{"formula": "BiBaO₂I(130)", "sg": "Cmcm", "case": "top layer BiBaO2I, then BiBaO2I", "xc": "r²SCAN", "surface energy per unit area [J m⁻²]": 0.36}